DFT results

| formula | case | theory | remark | result |
|---|---|---|---|---|
| P adlayer on the mixed Al/Ir-terminated IrAl(110) surface | 1.02 nm² cell | RPBE//rev-vdW-DF2 | not checked against measurements | ΔE<sub>f</sub> per adsorbate at 1.0 nm^-2 vs. PH<sub>3</sub>(g) and H<sub>2</sub>(g), mean -1.02 eV; ΔE<sub>f</sub> per adsorbate at 3.9 nm^-2 vs. PH<sub>3</sub>(g) and H<sub>2</sub>(g), mean -0.85 eV; ΔE<sub>f</sub> per adsorbate at 5.9 nm^-2 vs. PH<sub>3</sub>(g) and H<sub>2</sub>(g), mean -0.76 eV; ΔE<sub>f</sub> per adsorbate at 7.8 nm^-2 vs. PH<sub>3</sub>(g) and H<sub>2</sub>(g), mean -0.60 eV; ΔE<sub>f</sub> per adsorbate at 9.8 nm^-2 vs. PH<sub>3</sub>(g) and H<sub>2</sub>(g), mean -0.51 eV; ΔE<sub>f</sub> per adsorbate at 11.7 nm^-2 vs. PH<sub>3</sub>(g) and H<sub>2</sub>(g), mean -0.42 eV |
| atomic hydrogen adsorbate layer on the Sc/Si-terminated ScSi(010) slab (bulk cell with c < a < b) | 1.16 nm² cell | RPBE//rev-vdW-DF2 | not checked against measurements | ΔE<sub>f</sub> per adsorbate at 13.8 nm^-2 vs. H<sub>2</sub>(g), mean 0.03 eV; ΔE<sub>f</sub> per adsorbate at 16.3 nm^-2 vs. H<sub>2</sub>(g), mean 0.12 eV; ΔE<sub>f</sub> per adsorbate at 20.6 nm^-2 vs. H<sub>2</sub>(g), mean 0.22 eV |
| (CH<sub>3</sub>)<sub>3</sub>CN* on Mo(111) | 1.55 nm² cell | r2SCAN+rVV10//rev-vdW-DF2 | not checked against measurements | integral formation energy per adsorbate at 4.5 nm⁻² coverage, vs. CH<sub>4</sub>(g), NH<sub>3</sub>(g) and H<sub>2</sub>(g) 2.37 eV |
| ethylcyclopentadienyl (EtCp) adlayer on Ru(0001) | 1.02 nm² cell | r2SCAN+rVV10//rev-vdW-DF2 | not checked against measurements | ΔE<sub>f</sub> per adsorbate at 1.0 nm^-2 vs. CH<sub>4</sub>(g) and H<sub>2</sub>(g), mean 5.09 eV; ΔE<sub>f</sub> per adsorbate at 2.0 nm^-2 vs. CH<sub>4</sub>(g) and H<sub>2</sub>(g), mean 5.37 eV; ΔE<sub>f</sub> per adsorbate at 2.9 nm^-2 vs. CH<sub>4</sub>(g) and H<sub>2</sub>(g), mean 5.56 eV; ΔE<sub>f</sub> per adsorbate at 3.9 nm^-2 vs. CH<sub>4</sub>(g) and H<sub>2</sub>(g), mean 6.28 eV |
| an adlayer of OH on Mo/Si-terminated tetragonal MoSi2(110) | 1.25 nm² cell | r2SCAN+rVV10//rev-vdW-DF2 | not checked against measurements; at best metastable in rev-vdW-DF2 | ΔE<sub>f</sub> per adsorbate at 8.0 nm^-2 vs. H<sub>2</sub>O(g) and H<sub>2</sub>(g), mean -0.75 eV; ΔE<sub>f</sub> per adsorbate at 11.2 nm^-2 vs. H<sub>2</sub>O(g) and H<sub>2</sub>(g), mean -0.74 eV; ΔE<sub>f</sub> per adsorbate at 12.8 nm^-2 vs. H<sub>2</sub>O(g) and H<sub>2</sub>(g), mean -0.70 eV; ΔE<sub>f</sub> per adsorbate at 13.6 nm^-2 vs. H<sub>2</sub>O(g) and H<sub>2</sub>(g), mean -0.63 eV; ΔE<sub>f</sub> per adsorbate at 16.8 nm^-2 vs. H<sub>2</sub>O(g) and H<sub>2</sub>(g), mean -0.37 eV |
| CH* on Ni(111) | 0.85 nm² cell | rev-vdW-DF2 | not checked against measurements | ΔE<sub>f</sub> per adsorbate at 1.2 nm^-2 vs. CH<sub>4</sub>(g) and H<sub>2</sub>(g), mean 1.00 eV; ΔE<sub>f</sub> per adsorbate at 4.7 nm^-2 vs. CH<sub>4</sub>(g) and H<sub>2</sub>(g), mean 0.98 eV; ΔE<sub>f</sub> per adsorbate at 7.1 nm^-2 vs. CH<sub>4</sub>(g) and H<sub>2</sub>(g), mean 1.05 eV; ΔE<sub>f</sub> per adsorbate at 9.4 nm^-2 vs. CH<sub>4</sub>(g) and H<sub>2</sub>(g), mean 1.12 eV; ΔE<sub>f</sub> per adsorbate at 10.6 nm^-2 vs. CH<sub>4</sub>(g) and H<sub>2</sub>(g), mean 1.22 eV; ΔE<sub>f</sub> per adsorbate at 11.8 nm^-2 vs. CH<sub>4</sub>(g) and H<sub>2</sub>(g), mean 1.31 eV |
| layer of O adatoms on the Si-terminated (110) surface of Mo<sub>3</sub>Si | 1.35 nm² cell | r2SCAN+rVV10//rev-vdW-DF2 | not checked against measurements; the surface itself rearranges; lies above a mixture of thinner and denser layers in rev-vdW-DF2 | ΔE<sub>f</sub> per adsorbate at 17.7 nm^-2 vs. O<sub>2</sub>(g), mean -3.13 eV |
| SiCl* on Ni/Si-terminated NiSi(111) | 1.16 nm² cell | rev-vdW-DF2 | not checked against measurements; the surface itself rearranges; at best metastable in rev-vdW-DF2 | integral formation energy per adsorbate at 11.2 nm⁻² coverage, vs. SiH<sub>4</sub>(g), HCl(g) and H<sub>2</sub>(g) -0.77 eV |
| BH* on Pt(111) | 1.29 nm² cell | optB88-vdW//rev-vdW-DF2 | - | ΔE<sub>f</sub> per adsorbate at 14.8 nm^-2 vs. BH<sub>3</sub>(g) and H<sub>2</sub>(g), mean -1.55 eV |
| CN adlayer on the Si-terminated NiSi<sub>2</sub>(111) surface | 1.15 nm² cell | r2SCAN+rVV10//rev-vdW-DF2 | not checked against measurements; the surface itself rearranges; may be far too high, as forms that rebuild the surface were set aside | integral formation energy per adsorbate at 15.6 nm⁻² coverage, vs. CH<sub>4</sub>(g), NH<sub>3</sub>(g) and H<sub>2</sub>(g) 3.32 eV |
| adlayer of Cp on Si-terminated C54-TiSi2(111) | 1.82 nm² cell | optB88-vdW//rev-vdW-DF2 | not checked against measurements | ΔE<sub>f</sub> per adsorbate at 0.6 nm^-2 vs. CH<sub>4</sub>(g) and H<sub>2</sub>(g), mean 5.40 eV; ΔE<sub>f</sub> per adsorbate at 1.1 nm^-2 vs. CH<sub>4</sub>(g) and H<sub>2</sub>(g), mean 5.40 eV; ΔE<sub>f</sub> per adsorbate at 2.2 nm^-2 vs. CH<sub>4</sub>(g) and H<sub>2</sub>(g), mean 5.39 eV; ΔE<sub>f</sub> per adsorbate at 3.3 nm^-2 vs. CH<sub>4</sub>(g) and H<sub>2</sub>(g), mean 5.54 eV; ΔE<sub>f</sub> per adsorbate at 3.9 nm^-2 vs. CH<sub>4</sub>(g) and H<sub>2</sub>(g), mean 5.59 eV; ΔE<sub>f</sub> per adsorbate at 4.4 nm^-2 vs. CH<sub>4</sub>(g) and H<sub>2</sub>(g), mean 5.67 eV |
| OH adlayer on the Si-terminated CoSi<sub>2</sub>(111) surface | 1.12 nm² cell | RPBE//rev-vdW-DF2 | not checked against measurements; the surface itself rearranges; lies above a mixture of thinner and denser layers in rev-vdW-DF2 | ΔE<sub>f</sub> per adsorbate at 11.7 nm^-2 vs. H<sub>2</sub>O(g) and H<sub>2</sub>(g), mean -0.64 eV |
| N(CH<sub>3</sub>)<sub>2</sub> adlayer on the Si-terminated ZrSi<sub>2</sub>(021) surface (c < a < b) | 0.92 nm² cell | rev-vdW-DF2 | not checked against measurements | integral formation energy per adsorbate at 1.1 nm⁻² coverage, vs. CH<sub>4</sub>(g), NH<sub>3</sub>(g) and H<sub>2</sub>(g) 0.46 eV; integral formation energy per adsorbate at 2.2 nm⁻² coverage, vs. CH<sub>4</sub>(g), NH<sub>3</sub>(g) and H<sub>2</sub>(g) 0.88 eV; integral formation energy per adsorbate at 3.3 nm⁻² coverage, vs. CH<sub>4</sub>(g), NH<sub>3</sub>(g) and H<sub>2</sub>(g) 1.02 eV; integral formation energy per adsorbate at 4.4 nm⁻² coverage, vs. CH<sub>4</sub>(g), NH<sub>3</sub>(g) and H<sub>2</sub>(g) 1.17 eV; integral formation energy per adsorbate at 5.5 nm⁻² coverage, vs. CH<sub>4</sub>(g), NH<sub>3</sub>(g) and H<sub>2</sub>(g) 1.39 eV |
| an adlayer of N(CH3)2 on Si-terminated TaSi2(10-12) | 1.53 nm² cell | RPBE//rev-vdW-DF2 | not checked against measurements | integral formation energy per adsorbate at 0.7 nm⁻² coverage, vs. CH<sub>4</sub>(g), NH<sub>3</sub>(g) and H<sub>2</sub>(g) 1.83 eV; integral formation energy per adsorbate at 1.3 nm⁻² coverage, vs. CH<sub>4</sub>(g), NH<sub>3</sub>(g) and H<sub>2</sub>(g) 1.87 eV; integral formation energy per adsorbate at 2.0 nm⁻² coverage, vs. CH<sub>4</sub>(g), NH<sub>3</sub>(g) and H<sub>2</sub>(g) 1.90 eV; integral formation energy per adsorbate at 2.6 nm⁻² coverage, vs. CH<sub>4</sub>(g), NH<sub>3</sub>(g) and H<sub>2</sub>(g) 2.00 eV; integral formation energy per adsorbate at 3.9 nm⁻² coverage, vs. CH<sub>4</sub>(g), NH<sub>3</sub>(g) and H<sub>2</sub>(g) 2.20 eV |
| an adlayer of CN on Si-terminated HfSi(210) (axes b < c < a) | 1.07 nm² cell | r2SCAN+rVV10//rev-vdW-DF2 | not checked against measurements; the surface itself rearranges; at best metastable in rev-vdW-DF2 | integral formation energy per adsorbate at 9.4 nm⁻² coverage, vs. CH<sub>4</sub>(g), NH<sub>3</sub>(g) and H<sub>2</sub>(g) 2.93 eV |
| layer of C adatoms on the Ni-terminated (100) face of delta-phase Ni<sub>2</sub>Si (axes b < a < c) | 1.05 nm² cell | r2SCAN+rVV10//rev-vdW-DF2 | not checked against measurements | ΔE<sub>f</sub> per adsorbate at 1.0 nm^-2 vs. CH<sub>4</sub>(g) and H<sub>2</sub>(g), mean 2.55 eV |
| adlayer of Cp on N-terminated ε-TaN(10-11) | 1.12 nm² cell | RPBE//rev-vdW-DF2 | not checked against measurements; a forced packing, past saturation | ΔE<sub>f</sub> per adsorbate at 4.5 nm^-2 vs. CH<sub>4</sub>(g) and H<sub>2</sub>(g), mean 6.97 eV |
| C<sub>2</sub>H<sub>5</sub>* on Rh(111) | 1.01 nm² cell | r2SCAN+rVV10//rev-vdW-DF2 | the slab's lower magnetic state isn't used | ΔE<sub>f</sub> per adsorbate at 1.0 nm^-2 vs. CH<sub>4</sub>(g) and H<sub>2</sub>(g), mean 0.95 eV; ΔE<sub>f</sub> per adsorbate at 2.0 nm^-2 vs. CH<sub>4</sub>(g) and H<sub>2</sub>(g), mean 0.95 eV; ΔE<sub>f</sub> per adsorbate at 3.0 nm^-2 vs. CH<sub>4</sub>(g) and H<sub>2</sub>(g), mean 0.95 eV; ΔE<sub>f</sub> per adsorbate at 4.0 nm^-2 vs. CH<sub>4</sub>(g) and H<sub>2</sub>(g), mean 0.94 eV; ΔE<sub>f</sub> per adsorbate at 5.0 nm^-2 vs. CH<sub>4</sub>(g) and H<sub>2</sub>(g), mean 1.00 eV; ΔE<sub>f</sub> per adsorbate at 6.0 nm^-2 vs. CH<sub>4</sub>(g) and H<sub>2</sub>(g), mean 1.07 eV |
| CHC adlayer on the Si-terminated TiSi(210) surface (b < c < a) | 0.97 nm² cell | rev-vdW-DF2 | not checked against measurements; the surface itself rearranges | ΔE<sub>f</sub> per adsorbate at 6.2 nm^-2 vs. CH<sub>4</sub>(g) and H<sub>2</sub>(g), mean 3.12 eV; ΔE<sub>f</sub> per adsorbate at 7.2 nm^-2 vs. CH<sub>4</sub>(g) and H<sub>2</sub>(g), mean 3.23 eV; ΔE<sub>f</sub> per adsorbate at 9.2 nm^-2 vs. CH<sub>4</sub>(g) and H<sub>2</sub>(g), mean 3.42 eV |
| cyclopentadienyl adsorbates on the Al/Sc-terminated Al<sub>3</sub>Sc(111) surface | 1.16 nm² cell | r2SCAN+rVV10//rev-vdW-DF2 | not checked against measurements; the surface itself rearranges | ΔE<sub>f</sub> per adsorbate at 3.4 nm^-2 vs. CH<sub>4</sub>(g) and H<sub>2</sub>(g), mean 5.39 eV |
| I-adsorbed γ-TiAl(110), Al-terminated | 1.37 nm² cell | r2SCAN+rVV10//rev-vdW-DF2 | not checked against measurements; may be far too high, as forms that rebuild the surface were set aside; the slab's lower magnetic state isn't used | ΔE<sub>f</sub> per adsorbate at 8.8 nm^-2 vs. I2(g), mean -1.32 eV |
| (CH<sub>3</sub>)<sub>3</sub>CN adlayer on the Si-terminated NbSi<sub>2</sub>(10-12) surface | 2.05 nm² cell | r2SCAN+rVV10//rev-vdW-DF2 | not checked against measurements; the surface itself rearranges; may be far too high, as forms that rebuild the surface were set aside | integral formation energy per adsorbate at 4.4 nm⁻² coverage, vs. CH<sub>4</sub>(g), NH<sub>3</sub>(g) and H<sub>2</sub>(g) 2.95 eV; integral formation energy per adsorbate at 4.9 nm⁻² coverage, vs. CH<sub>4</sub>(g), NH<sub>3</sub>(g) and H<sub>2</sub>(g) 3.51 eV |
| atomic C adlayer on Ir(111) | 1.03 nm² cell | optB88-vdW//rev-vdW-DF2 | - | ΔE<sub>f</sub> per adsorbate at 11.6 nm^-2 vs. CH<sub>4</sub>(g) and H<sub>2</sub>(g), mean 2.62 eV; ΔE<sub>f</sub> per adsorbate at 12.6 nm^-2 vs. CH<sub>4</sub>(g) and H<sub>2</sub>(g), mean 2.77 eV |
| NH<sub>2</sub>* on Co/Si-terminated CoSi(100) | 1.17 nm² cell | r2SCAN+rVV10//rev-vdW-DF2 | not checked against measurements; the slab's lower magnetic state isn't used | ΔE<sub>f</sub> per adsorbate at 6.8 nm^-2 vs. NH<sub>3</sub>(g) and H<sub>2</sub>(g), mean -0.66 eV |
| NH* on Al/Co-terminated CoAl(110) | 0.91 nm² cell | RPBE//rev-vdW-DF2 | not checked against measurements | ΔE<sub>f</sub> per adsorbate at 1.1 nm^-2 vs. NH<sub>3</sub>(g) and H<sub>2</sub>(g), mean 0.03 eV; ΔE<sub>f</sub> per adsorbate at 4.4 nm^-2 vs. NH<sub>3</sub>(g) and H<sub>2</sub>(g), mean -0.02 eV; ΔE<sub>f</sub> per adsorbate at 6.6 nm^-2 vs. NH<sub>3</sub>(g) and H<sub>2</sub>(g), mean 0.04 eV; ΔE<sub>f</sub> per adsorbate at 14.3 nm^-2 vs. NH<sub>3</sub>(g) and H<sub>2</sub>(g), mean 0.79 eV |
| adlayer of tmm on Al-terminated RuAl(100) | 1.07 nm² cell, tmm: trimethylenemethane | r2SCAN+rVV10//rev-vdW-DF2 | not checked against measurements | ΔE<sub>f</sub> per adsorbate at 0.9 nm^-2 vs. CH<sub>4</sub>(g) and H<sub>2</sub>(g), mean 3.14 eV; ΔE<sub>f</sub> per adsorbate at 1.9 nm^-2 vs. CH<sub>4</sub>(g) and H<sub>2</sub>(g), mean 3.08 eV; ΔE<sub>f</sub> per adsorbate at 2.8 nm^-2 vs. CH<sub>4</sub>(g) and H<sub>2</sub>(g), mean 3.10 eV; ΔE<sub>f</sub> per adsorbate at 3.7 nm^-2 vs. CH<sub>4</sub>(g) and H<sub>2</sub>(g), mean 3.56 eV |
| N(CH<sub>3</sub>)<sub>2</sub> adlayer on the Si-terminated Mo<sub>5</sub>Si<sub>3</sub>(110) surface | 1.01 nm² cell | r2SCAN+rVV10//rev-vdW-DF2 | not checked against measurements | integral formation energy per adsorbate at 1.0 nm⁻² coverage, vs. CH<sub>4</sub>(g), NH<sub>3</sub>(g) and H<sub>2</sub>(g) 0.76 eV; integral formation energy per adsorbate at 2.0 nm⁻² coverage, vs. CH<sub>4</sub>(g), NH<sub>3</sub>(g) and H<sub>2</sub>(g) 0.97 eV; integral formation energy per adsorbate at 3.0 nm⁻² coverage, vs. CH<sub>4</sub>(g), NH<sub>3</sub>(g) and H<sub>2</sub>(g) 1.13 eV; integral formation energy per adsorbate at 4.0 nm⁻² coverage, vs. CH<sub>4</sub>(g), NH<sub>3</sub>(g) and H<sub>2</sub>(g) 1.21 eV; integral formation energy per adsorbate at 5.0 nm⁻² coverage, vs. CH<sub>4</sub>(g), NH<sub>3</sub>(g) and H<sub>2</sub>(g) 1.36 eV; integral formation energy per adsorbate at 6.0 nm⁻² coverage, vs. CH<sub>4</sub>(g), NH<sub>3</sub>(g) and H<sub>2</sub>(g) 1.73 eV |
| adlayer of EtCp on Si-terminated IrSi(011) (axes b < a < c) | 1.57 nm² cell | rev-vdW-DF2 | not checked against measurements | ΔE<sub>f</sub> per adsorbate at 0.6 nm^-2 vs. CH<sub>4</sub>(g) and H<sub>2</sub>(g), mean 5.79 eV; ΔE<sub>f</sub> per adsorbate at 1.3 nm^-2 vs. CH<sub>4</sub>(g) and H<sub>2</sub>(g), mean 5.76 eV; ΔE<sub>f</sub> per adsorbate at 1.9 nm^-2 vs. CH<sub>4</sub>(g) and H<sub>2</sub>(g), mean 5.76 eV; ΔE<sub>f</sub> per adsorbate at 2.5 nm^-2 vs. CH<sub>4</sub>(g) and H<sub>2</sub>(g), mean 5.74 eV; ΔE<sub>f</sub> per adsorbate at 3.2 nm^-2 vs. CH<sub>4</sub>(g) and H<sub>2</sub>(g), mean 5.97 eV; ΔE<sub>f</sub> per adsorbate at 3.8 nm^-2 vs. CH<sub>4</sub>(g) and H<sub>2</sub>(g), mean 6.21 eV |